Na2Au3Be in R-3m, No. 166 by DFT-r2SCAN → average volume per atom 17.7 Å³ per atom
CaCd2Sb2 in P-3m1, No. 164 by HSE06 with spin-orbit coupling → calculated bandgap energy 0.56 eV